First-principles data

The reaction HfCl4 → HfCl3* + Cl* at a full inhibitor layer of methanesulfonic acid (bound by MeSO3H → CH3SO3* + ½ H2; 5.7 per nm²), less one molecule per cell, on bare Ru(0001) (1.57 nm² cell, gas at 10 Pa) was studied in transition-state theory on r2SCAN+rVV10 (remark: not checked against measurements; a lower path may exist; from a constrained structure, not a true saddle; includes a rearrangement of the surface; the inhibitors move aside, over an unknown barrier; the top may be a constrained point on the way into the layer; with estimated vibrations), where its log10 A (s⁻¹), reaction from the adsorbed state, 250 °C equals 12.6 and its decadic logarithm of the rate coefficient in s⁻¹ for reaction out of the adsorbed state at 250 °C equals 0.9.
Within transition-state theory on r2SCAN+rVV10, the reaction Ru(dmbd)(CO)3 → Ru(dmbd)(CO)2* + CO (Ru(dmbd)(CO)3 = tricarbonyl(2,3-dimethylbutadiene)ruthenium) at a full inhibitor layer of (dimethylamino)trimethylsilane (bound by SiMe3(NMe2) + H* → SiC3H9* + C2H7N; 2.8 per nm²), less one molecule per cell, on non-crystalline SiO2 with 4.1 surface OH groups per square nanometer (supercell area 1.45 nm², p_gas = 10 Pa) (remark: not checked against measurements; from a constrained structure, not a true saddle; one patch of a glass that a learned potential made; the constraint may raise the top; the slab has a lower form; the true top may be higher; with estimated vibrations) is found to have a log10 A (s⁻¹), reaction from the adsorbed state, 250 °C of 11.1 and a decadic logarithm of the rate coefficient in s⁻¹ for reaction out of the adsorbed state at 250 °C of -16.5.
The reaction O-[C4H12NSi]* + MoCp2H2 → O-MoH(C5H5)2* + [C4H12NSi]H (MoCp2H2 = bis(cyclopentadienyl)dihydridomolybdenum) at a full inhibitor layer of bis(dimethylamino)dimethylsilane (bound by SiMe2(NMe2)2 + H* → SiC4H12N* + C2H7N; 1.8 per nm²) on non-crystalline Al2O3 with 7.2 surface OH groups per square nanometer (supercell area 1.11 nm², p_gas = 10 Pa) was studied in transition-state theory on r2SCAN+rVV10 (remark: not checked against measurements; from a constrained structure, not a true saddle; one patch of a glass that a learned potential made; the slab has a lower form; the true top may be higher; with estimated vibrations), where its log10 A (s⁻¹), reaction from the adsorbed state, 250 °C equals 12.3 and its decadic logarithm of the rate coefficient in s⁻¹ for reaction out of the adsorbed state at 250 °C equals -15.0.
Within transition-state theory on r2SCAN+rVV10, the reaction [C5HF6O2]* + Hf(NMe2)4 → NMe2* + [C5HF6O2]Hf(NMe2)3 (Hf(NMe2)4 = tetrakis(dimethylamido)hafnium) at a full inhibitor layer of hexafluoroacetylacetone (enol) (bound by Hhfac + NH2* → C5HO2F6* + NH3; 1.7 per nm²) on amorphous Si3N4 with 4.3 NH2 and 4.3 NH per nm² (1.16 nm² cell, gas at 10 Pa) (remark: not checked against measurements; its edge-sharing tetrahedra may be unusually reactive; one patch of a glass that a learned potential made; the slab has a lower form; with estimated vibrations) is found to have a log10 A (s⁻¹), reaction from the adsorbed state, 250 °C of 8.6 and a decadic logarithm of the rate coefficient in s⁻¹ for reaction out of the adsorbed state at 250 °C of -10.5.
Within transition-state theory on r2SCAN+rVV10, the reaction Mo(NtBu)2(NMe2)2 → Mo(NtBu)(NMe2)2* + NtBu* (Mo(NtBu)2(NMe2)2 = bis(tert-butylimido)bis(dimethylamido)molybdenum) at a full inhibitor layer of (dimethylamino)trimethylsilane (bound by SiMe3(NMe2) → SiC5H14N* + ½ H2; 2.0 per nm²) on Mo (110), bare (supercell area 1.54 nm², p_gas = 10 Pa) (remark: not checked against measurements; from a constrained structure, not a true saddle; its electronic state is in doubt; the inhibitors move aside, over an unknown barrier; with estimated vibrations) is found to have a log10 A (s⁻¹), reaction from the adsorbed state, 250 °C of 9.5 and a decadic logarithm of the rate coefficient in s⁻¹ for reaction out of the adsorbed state at 250 °C of -33.2.
The reaction Hf(NEtMe)4 → Hf(NEtMe)3* + NEtMe* (Hf(NEtMe)4 = tetrakis(ethylmethylamido)hafnium) at a full inhibitor layer of butylphosphonic acid (bound by BuPO3H2 → PC4H10O3* + ½ H2; 5.4 per nm²) on W (110), bare (supercell area 1.48 nm², p_gas = 10 Pa) was studied in transition-state theory on r2SCAN+rVV10 (remark: not checked against measurements; a surface atom is drawn up, over an unknown barrier; from a constrained structure, not a true saddle; its electronic state is in doubt; the inhibitors move aside, over an unknown barrier; the top may be a constrained point on the way into the layer; with estimated vibrations), where its log10 A (s⁻¹), reaction from the adsorbed state, 250 °C equals 9.4 and its decadic logarithm of the rate coefficient in s⁻¹ for reaction out of the adsorbed state at 250 °C equals -84.2.
Within transition-state theory on r2SCAN+rVV10, the reaction MoCl5 → MoCl4(NH)* + Cl* (in which its Mo-Cl bond parts, with what it took from the surface in brackets) on AlN(0001), with NH2 on three in four of the top Al atoms and NH3 on the rest (1.00 nm² cell, gas at 10 Pa) (remark: this method missed its lab check on sticking probabilities; includes a surface proton's move; other bonds change too; the polar slab has an unscreened field; with estimated vibrations) is found to have a log10 A (s⁻¹), reaction from the adsorbed state, 250 °C of 13.6 and a decadic logarithm of the rate coefficient in s⁻¹ for reaction out of the adsorbed state at 250 °C of -1.1.
The reaction Hf(NMe2)4 → Hf(NMe2)3* + NMe2* (Hf(NMe2)4 = tetrakis(dimethylamido)hafnium) at a full inhibitor layer of 3-hexyne (bound by hexyne + H* → C6H11*; 2.8 per nm²) on Cu2O(100) with 5.6 bridging OH per nm² (a model of copper's native oxide) (1.43 nm² cell, gas at 10 Pa) was studied in transition-state theory on r2SCAN+rVV10 (remark: not checked against measurements; a higher saddle may lie on the way; an unconfirmed saddle; with estimated vibrations), where its log10 A (s⁻¹), reaction from the adsorbed state, 250 °C equals 9.9 and its decadic logarithm of the rate coefficient in s⁻¹ for reaction out of the adsorbed state at 250 °C equals -11.4.